{"formula": "MgAg6Al", "sg": "No. 123", "xc": "hybrid DFT (HSE06)", "electronic DOS in a window of about ±0.2 eV centered on the Fermi energy [states/eV per atom]": 0.289}
{"formula": "Nb2Co3Cu", "sg": "No. 166", "xc": "hybrid DFT (HSE06)", "remark": "doubtful: the cells may be in different spin or electronic states, so their differences needn't come from the stated change", "electronic DOS in a window of about ±0.2 eV centered on the Fermi energy [states/eV per atom]": 0.575}